DFT results

Q: What does r²SCAN+rVV10 give for GeH4 on 2×1-reconstructed Si0.5Ge0.5(100) with both atoms of each dimer capped by one Cl (molecular adsorption, coverage 0.82 nm⁻²) (remark: one random arrangement of the alloy)?
A: The shortest nonbonded distance from adsorbate Ge to surface Cl is 3.68 Å and the largest change in Ge-H bond length on adsorption is 0.002 Å.